formula	space group	case	functional	theoretical energy band gap [eV]
Sn3SSeTe	C2	C2 order with 71% unlike pairs	BEEF-vdW	0.00